Computed values

| formula | space group | system | theory | remark | result |
|---|---|---|---|---|---|
| anatase TiO2 | I41/amd | Co on Ti's site, net spin 3 μB at charge +2 and 2 μB at charge +1, in a metastable form at charge +1 | DD-r2SCAN | the same atoms are lower as another defect; the spin is unsure; the carrier changes its orbital on the way; the host also self-traps holes; such barriers missed their lab check, and real ones can be far lower | Marcus capture barrier (hole capture at charge +1) 0.03 eV |
| Ni3Al | Pm-3m | interstitial I diffusion, at rest I takes a site of Al and pushes that atom out, under 1 bar of I2, as if the solution stayed dilute and no compound formed | r2SCAN + harmonic transition-state theory | not checked against measurements; run without spin, though r2SCAN would give the crystal moments; the lowest interstitial has a host atom off its site, which may take a high barrier to reach; in the undisturbed crystal it would dissolve less, bind to vacancies much more strongly and perhaps move faster; the small cell strains the interstitial, raising its energy; the small cell strains the saddle, raising its energy; one saddle of the network is mostly a move of host atoms, with an assumed prefactor; reaching this path from the most stable site may cost more | log10 of the permeability in atoms/(m s) (100 °C) -88.9; log10 of the permeability in atoms/(m s) (400 °C) -41.6; log10 of the permeability in atoms/(m s) (800 °C) -19.7 |
| monoclinic HfO2 | P21/c | Ti on Hf's site next to Zr on Hf's site, charge -2, spin 1, about C1 symmetry, nucleus: Hf with 7 O at 2.05 to 2.25 Å, 4.02 Å from the atom with the most spin | r2SCAN on HSE06 geometries | - | net spin on the atom (in its Voronoi cell) 0.006 electrons |
| Ga-substituted polar orthorhombic ZrO2 with Ga on 6.25% of cation sites and 1.56% of the O sites vacant to compensate it | - | (001) film at 0% biaxial strain, one quasi-random Zr30Ga2O63 cell, uniform polarization reversal with oxygen crossing the cation planes, through Pbcm | r2SCAN+rVV10 | - | volume per cation site (at the transition state) 33.01 Å³; calculated band gap (at the transition state) 3.81 eV |
| diffusion of Si along the (11-23)[1-100] symmetric tilt GB in hcp Ru | - | - | PBEsol | the same calculation in r2SCAN missed its lab check | migration barrier of the pair of substitutional Si and a vacancy on Ru sites (along [1-100]) 1.46 eV; migration barrier of the pair of substitutional Si and a vacancy on Ru sites (along [11-2-2]) 1.46 eV; migration barrier of the Si interstitial or interstitialcy (along [1-100]) 0.98 eV; migration barrier of the Si interstitial or interstitialcy (along [11-2-2]) 2.09 eV |
| substitutional N on the O site near the interface of Al2O3 on GaN(0001) | - | 1.1 Å into the amorphous Al2O3 from interface 1, the Ga face, (0001), of GaN against Al2O3, at a site bonded to 2 Al + 1 Ga, Fermi level at the VBM of GaN, against N2 molecules and O2 molecules | HSE06 | one site in one model; includes a wider rearrangement of the stack; not checked against measurements | formation energy (charge +4) 4.38 eV |
| dissociation of adsorbed SiHCl3 into adsorbed SiHCl2 and Cl on I-covered, Si-terminated tetragonal MoSi2(112) (5.6 I nm⁻²) | - | 1.24 nm² cell | RPBE//rev-vdW-DF2 | the surface itself rearranges; the layer rearranges into a higher form than its reference, and a lower one may exist; the barrier may be too high, as the path starts above the reactants' lowest state; the search may have missed a lower arrangement of the layer | reverse activation barrier from the separately adsorbed products 0.77 eV |
| beta-Si3N4 | - | C on the Si site complexed with Ti on the Si site, charge -1, spin 1/2, about Cs symmetry, nucleus: Si with 4 N at 1.67 to 1.75 Å, 3.01 Å from the atom with the most spin, mean of 2 alike | DD-PBE0 on HSE06 geometries | - | net spin on the atom (in its Voronoi cell) 0.005 electrons |
| a-In–Ga–Zn–O with cation ratio In:Ga:Zn = 2:3:1 | - | Zn atom (bonded to 4 O; 3.90 Å from the defect) at an O vacancy holding one H (charge -1; as H on metal; the missing O was bonded to 1 In, 1 Ga and 1 Zn; nearest metals In at 1.8 Å, Zn at 2.1 Å, Ga at 2.3 Å, In at 3.2 Å and In at 3.3 Å) | HSE06 on r2SCAN geometries | such values missed their lab check; a learned potential made the glass; it may ionize in a larger cell; metals trap two of the electrons, and in HSE06 such forms are almost never as stable as charge +1; includes a lasting rearrangement of the glass; the sign means little, as η is near 1 | quadrupole coupling C_Q of ⁶⁷Zn -20.1 MHz |
| Ge (Fd-3m) with Mg on 1.56% of the Ge sites (6.8×10²⁰ cm⁻³) | - | periodic array of neutral dopants, at the undoped r2SCAN lattice, no spin-orbit coupling, conduction band edge taken at L | LAK on r2SCAN geometries | not checked against measurements | energy of the conduction valley at Γ relative to the band edge (undoped host) 0.032 eV; change on doping in the energy of the conduction valley at Γ relative to the band edge -0.003 eV; energy of the conduction valley at 0.81 of the way from Γ to X relative to the band edge (undoped host) 0.301 eV; change on doping in the energy of the conduction valley at 0.81 of the way from Γ to X relative to the band edge -0.006 eV |
| amorphous In-Ga oxide (In:Ga = 3:1) | - | In atom (bonded to 5 O; to 6 O without the defect; 2.92 Å from the defect) at interstitial H (charge -1; as H on metal; nearest metals Ga at 1.6 Å, Ga at 2.9 Å, In at 2.9 Å, In at 3.0 Å and Ga at 3.2 Å) | r2SCAN | not checked against measurements; a learned potential made the glass; usually not the lowest form at this charge; without the cell's charged background, about 0.2 eV higher per unit of positive charge; with the core hole its sign may differ | initial-state In 1s binding-energy shift (relative to its element's mean in the defect-free film) -0.01 eV; initial-state In 1s binding-energy shift (relative to the same atom without the defect) 0.00 eV |
| HfH4···SiH3OCH3 product complex formed by gas-phase ligand exchange between HfH3(CH3O) and SiH4 | - | singlet | PBE0-D3(BJ)//ωB97X-D3(BJ) | not checked against measurements | enthalpy at 298 K relative to the separated reactants 57.3 kJ/mol |